Calculated properties

crystal	symmetry	functional	result
Zr3CN2	P-3m1	PET-OMAD-S (machine-learned potential)	C44 171.7 GPa; polycrystalline Poisson's ratio ν (Hill average) 0.240; speed of sound (longitudinal, polycrystalline) 7.663 km s⁻¹; shear sound speed (polycrystalline) 4.482 km s⁻¹; Debye temperature (elastic) 644.5 K
InAl5P3Bi3	P3m1	PBEsol	C44 18.06 GPa; polycrystalline Poisson's ratio ν (Hill average) 0.318; speed of sound (longitudinal, polycrystalline) 4.030 km s⁻¹; shear sound speed (polycrystalline) 2.082 km s⁻¹; Debye temperature (elastic) 233.1 K
Sr2SiO4	I4/mmm	SevenNet-l3i5 (machine-learned potential)	C44 67.97 GPa; polycrystalline Poisson's ratio ν (Hill average) 0.268; speed of sound (longitudinal, polycrystalline) 6.634 km s⁻¹; shear sound speed (polycrystalline) 3.734 km s⁻¹; Debye temperature (elastic) 534.9 K
ScPdNiIn	F-43m	PBEsol	C44 70.32 GPa; Drude plasma energy ħω_p averaged over directions 5.502 eV; ⟨ρλ⟩ (orientational average) 9.531 10⁻¹⁶ Ω m²; polycrystalline Poisson's ratio ν (Hill average) 0.346; speed of sound (longitudinal, polycrystalline) 4.836 km s⁻¹; shear sound speed (polycrystalline) 2.347 km s⁻¹